Computed values

Q: What does DFT (r2SCAN) give for rhombohedral PbSnTe2 (No. 166)?
A: The bulk modulus is 43 GPa.

Q: What does DFT (r2SCAN) give for orthorhombic Y3Au4Ga4 (No. 71)?
A: The bulk modulus is 98 GPa.

Task: estimate the DFT (r2SCAN) result for trigonal Pt3Be2 (No. 164).
Answer: bulk modulus 215 GPa

Q: What does DFT (r2SCAN) give for NdAu2Sn (P63/mmc)?
A: The bulk modulus is 91 GPa.

Q: What does DFT (r2SCAN) give for tetragonal ZrVN (No. 129)?
A: The bulk modulus is 233 GPa.

Task: estimate the DFT (r2SCAN) result for monoclinic Ca2TiWO6 (No. 14).
Answer: bulk modulus 190 GPa

Q: What does DFT (r2SCAN) give for BiNiO3 (P21/c)?
A: The bulk modulus is 148 GPa.

Q: What does DFT (r2SCAN) give for rhombohedral ScTi3N4 (No. 166)?
A: The bulk modulus is 274 GPa.

Task: estimate the r2SCAN+rVV10 result for monoclinic NiGe3S8F48 (No. 12).
Answer: bulk modulus 19 GPa

Task: estimate the DFT (r2SCAN) result for monoclinic W3Al2Si4 (No. 5).
Answer: bulk modulus 215 GPa

Task: estimate the DFT (r2SCAN) result for monoclinic La2Rh2In (No. 15).
Answer: bulk modulus 84 GPa

Q: What does r2SCAN+rVV10 give for cubic LiTiPtAl (No. 216)?
A: The bulk modulus is 150 GPa.